Calculated properties

Calculations on the complex formed by a nitrogen dopant on an oxygen site and a hydrogen interstitial in monoclinic HfO2 (P21/c) (charge +1, spin 1/2, on the O site with 3 Hf at a mean 2.08 Å, about C1 symmetry, nucleus: Hf with 6 O at 2.03 to 2.21 Å and 1 N at 2.50 Å, 2.5 Å from the atom with the most spin) with HSE06 (remark: this charge is never the stable one; the isotropic part lacks core polarization) yield an isotropic ¹⁷⁷Hf hyperfine coupling a of 5.25 MHz and an axial ¹⁷⁷Hf hyperfine coupling b (A∥ = a + 2b) of 5.92 MHz.